Simulation summary

PBEsol ΔSCF on r²SCAN+rVV10 geometries predicts that a surface N atom (bonded to 2 Si, and to Al of the adsorbate; 0.4 Å below the adsorbate-free surface's top heavy atom; one of 3 alike) beside reacted AlMe2(OiPr) (split into Al (on N), 2 × CH3 (on Si) and C3H7O (on Si)) on bare (0001) face of beta-Si3N4 (adsorbed at an areal density of 0.67/nm²) (remark: its lab check passed, but had no case like this; the surface is metastable, as it has a lower form; other products may be lower) has a core-level N 1s binding energy (from the vacuum level of the adsorbate-free surface, calibrated to one measured line) of 402.59 eV and a core-level N 1s binding-energy shift (relative to the substrate's own line) of -0.22 eV.